DFT results

breakdown of Mo(C₆H₆)(CO)₂ already adsorbed on molybdenum (110) into Mo(C₆H₆)(CO)* and CO*
functional: harmonic transition-state theory on optB88-vdW//rev-vdW-DF2
remark: the same calculation in rev-vdW-DF2 missed its lab check on barriers; the saddle has no imaginary mode on a rigid slab; the barrier may be too low, as DFT didn't follow the whole path
log10 of the forward rate constant in s⁻¹ at 200 °C: 6.7
log10 of the forward rate constant in s⁻¹ at 300 °C: 7.8
log10 of the forward rate constant in s⁻¹ at 400 °C: 8.6

reaction H2O* + O* → 2 OH* on Ru(0001) precovered with 11.8 O per nm², 1.02 nm² cell
functional: harmonic transition-state theory on optB88-vdW//rev-vdW-DF2
remark: the same calculation in rev-vdW-DF2 missed its lab check on clean surfaces' barriers; the layer rearranges into a higher form than its reference, and a lower one may exist
log10 of the site-normalized forward rate constant in s⁻¹ at unit coverages, 200 °C: 3.5
log10 of the site-normalized forward rate constant in s⁻¹ at unit coverages, 300 °C: 5.0
log10 of the site-normalized forward rate constant in s⁻¹ at unit coverages, 400 °C: 6.1

RhCl* + H* → Rh* + HCl* on Rh(211)
functional: harmonic transition-state theory on rev-vdW-DF2
remark: this method missed its lab check on barriers; freeing the products takes more than this barrier; only an estimate, as no saddle converged; a reactant or product has no intact minimum
log10 of the site-normalized forward rate constant in s⁻¹ at unit coverages, 200 °C: -6.0
log10 of the site-normalized forward rate constant in s⁻¹ at unit coverages, 300 °C: -2.5
log10 of the site-normalized forward rate constant in s⁻¹ at unit coverages, 400 °C: -0.1

splitting of the cyclic adsorbate CH(O)CHCHCHCHCH into adsorbed C₆H₆ and one oxygen adatom on the (111) face of iridium
functional: harmonic transition-state theory on optB88-vdW//rev-vdW-DF2
remark: the same calculation in rev-vdW-DF2 missed its lab check on barriers
log10 of the forward rate constant in s⁻¹ at 200 °C: 0.3
log10 of the forward rate constant in s⁻¹ at 300 °C: 2.6
log10 of the forward rate constant in s⁻¹ at 400 °C: 4.2
log10(k_rev/s⁻¹) at 300 °C, per site at unit coverages: -2.1